crystal & space group & system & method & remark & result \\
\hline
Ca$_{2}$Pd$_{3}$Sn$_{2}$ & R3m & - & r2SCAN & - & density of states within about 0.4 eV of the Fermi level 0.494 states/eV per atom \\
C15 TaCo$_{2}$ & - & Ti incorporated on the Co sublattice, 25% Ti doping & LDA & - & density of states within about 0.4 eV of the Fermi level 1.178 states/eV per atom; net spin moment of the cell 0.000 μB; largest spin moment on one atom 0.000 μB \\
D019 MoCo$_{3}$ & - & Ti incorporated on the Mo sublattice, on 1 of 6 sublattice sites & PBEsol & - & density of states within about 0.4 eV of the Fermi level 0.936 states/eV per atom; spin polarisation near the Fermi level -0.53 %; largest spin moment on one atom 0.070 μB \\
VW2CN2 & P-6m2 & - & PBEsol & - & density of states within about 0.4 eV of the Fermi level 0.346 states/eV per atom \\
La$_{4}$O & Pm$\bar{3}$m & F incorporated on the O sublattice, 12.5% F doping & HSE06 & doubtful & density of states within about 0.4 eV of the Fermi level 0.873 states/eV per atom \\
MgIn$_{2}$ & I4/mmm & - & PBEsol & - & density of states within about 0.4 eV of the Fermi level 0.433 states/eV per atom \\
Pu$_{4}$Bi$_{3}$Sb & Pm$\bar{3}$m & - & BEEF-vdW & - & density of states within about 0.4 eV of the Fermi level 3.346 states/eV per atom; spin polarisation near the Fermi level 88.23 %; largest spin moment on one atom 5.206 μB; energy of mixing from PuBi and PuSb in the Fm-3m structure 5.751 meV/atom \\
ZrNbMoIr & F$\bar{4}$3m & - & vdW-DF3-opt2 & - & density of states within about 0.4 eV of the Fermi level 0.512 states/eV per atom; shear modulus (Hill average) 94.67 GPa; Young's modulus (Hill average) 248.0 GPa; elastic constant C11 380.9 GPa; elastic constant C12 136.0 GPa; elastic constant C44 79.62 GPa \\
Zr$_{3}$N$_{2}$S & P6$_{3}$/mmc & Se incorporated on the S sublattice, on 1 of 6 sublattice sites & r2SCAN & - & density of states within about 0.4 eV of the Fermi level 0.286 states/eV per atom \\
Ti$_{2}$Co$_{2}$Ni$_{2}$GaAl & P$\bar{4}$m2 & - & GAM & - & density of states within about 0.4 eV of the Fermi level 0.759 states/eV per atom; spin polarisation near the Fermi level -11.17 %; largest spin moment on one atom 0.945 μB \\
Sc$_{2}$Pd$_{2}$Pb & P4/mbm & Zn incorporated on the Pb sublattice, on 1 of 6 sublattice sites & PBEsol & - & density of states within about 0.4 eV of the Fermi level 0.567 states/eV per atom \\
Ti$_{4}$AlC$_{3}$ & P6$_{3}$/mmc & Ni incorporated on the Al sublattice, 16.7% Ni doping & r2SCAN+rVV10 & - & density of states within about 0.4 eV of the Fermi level 0.326 states/eV per atom \\
MgScSe$_{2}$ & R3m & P incorporated on the Se sublattice (site 1 of 2), on 1 of 14 sublattice sites & PBEsol & - & density of states within about 0.4 eV of the Fermi level 0.501 states/eV per atom \\
delta-Pd2Al3 & P-3m1 & Li substituting for Al (11-fold site), 1 in 18 & PBEsol & - & density of states within about 0.4 eV of the Fermi level 0.280 states/eV per atom \\
SrLa$_{2}$Sn$_{2}$ & P4/mbm & In incorporated on the Sn sublattice, on 1 of 12 sublattice sites & r2SCAN & - & density of states within about 0.4 eV of the Fermi level 0.700 states/eV per atom \\
NbMo15 & Pm-3m & - & r2SCAN & - & density of states within about 0.4 eV of the Fermi level 0.560 states/eV per atom \\
Pd$_{4}$Pt$_{4}$Si$_{3}$Ge & I4mm & - & PBEsol & - & density of states within about 0.4 eV of the Fermi level 0.217 states/eV per atom; highest zone-centre vibration of the computed cell 438.9 cm⁻¹; energy of mixing from PdPtGe and PdPtSi in the P4/nmm structure 2.106 meV/atom \\
ZrSi$_{2}$ & C2/c & - & HSEsol & - & density of states within about 0.4 eV of the Fermi level 0.217 states/eV per atom \\
Sr$_{2}$Au$_{3}$Ga$_{6}$ & P31m & neutral native Au interstitial, 33-site supercell & LDA & - & density of states within about 0.4 eV of the Fermi level 0.404 states/eV per atom \\
MoCrC & P3m1 & neutral native Cr interstitial, 27-site supercell & LDA & - & density of states within about 0.4 eV of the Fermi level 0.754 states/eV per atom \\
SrNi2Ge & P63/mmc & Pd substituting for Ni, 1 in 16 & PBEsol & - & density of states within about 0.4 eV of the Fermi level 0.606 states/eV per atom \\
PtPdNi$_{2}$Si$_{2}$ & P4mm & Cu incorporated on the Ni sublattice, on 1 of 8 sublattice sites & PBEsol & - & density of states within about 0.4 eV of the Fermi level 0.274 states/eV per atom \\
Ba$_{2}$NiOsO$_{6}$ & Fm$\bar{3}$m & N incorporated on the O sublattice, on 1 of 24 sublattice sites & PBEsol & - & density of states within about 0.4 eV of the Fermi level 0.475 states/eV per atom; spin polarisation near the Fermi level 26.11 %; net spin moment of the cell 13.78 μB; largest spin moment on one atom 1.590 μB \\
NbPdSi & Pnma & Pb incorporated on the Nb sublattice, 25% Pb doping & r2SCAN & - & density of states within about 0.4 eV of the Fermi level 0.509 states/eV per atom \\
La$_{4}$SbSe$_{2}$S & Fmmm & - & N12 & - & density of states within about 0.4 eV of the Fermi level 0.880 states/eV per atom \\
Ta$_{2}$Mo$_{2}$Se$_{5}$Te$_{3}$ & P3m1 & neutral vacancy on the Se sublattice (site 2 of 5), 36-site supercell & mBEEF & - & density of states within about 0.4 eV of the Fermi level 0.263 states/eV per atom; spin polarisation near the Fermi level -19.27 %; net spin moment of the cell 5.21 μB; largest spin moment on one atom 0.544 μB \\
TiPdTe4 & P-3m1 & neutral Te-on-Pd antisite, 24-atom cell & r2SCAN & - & density of states within about 0.4 eV of the Fermi level 0.541 states/eV per atom \\
Sc$_{2}$Zn$_{3}$Si & Fmmm & neutral vacancy on the Sc sublattice (next to 2 Sc, 2 Si and 10 Zn), 36-site supercell & r2SCAN & - & density of states within about 0.4 eV of the Fermi level 0.496 states/eV per atom \\
rocksalt InAs & - & neutral Au interstitial, 32-site supercell & r2SCAN & - & density of states within about 0.4 eV of the Fermi level 0.439 states/eV per atom \\
hexagonal WC & - & - & r2SCAN+D3(BJ)+SOC & - & density of states within about 0.4 eV of the Fermi level 0.142 states/eV per atom \\
TiWAlC & P$\bar{6}$m2 & neutral W on the Ti site, 32-site supercell & PBEsol & - & density of states within about 0.4 eV of the Fermi level 0.451 states/eV per atom \\
Mg$_{2}$VO$_{4}$ & Fd$\bar{3}$m & Li incorporated on the vanadium sublattice, 25% Li doping & optB88-vdW & - & density of states within about 0.4 eV of the Fermi level 0.154 states/eV per atom; net spin moment of the cell 0.001 μB; largest spin moment on one atom 0.000 μB \\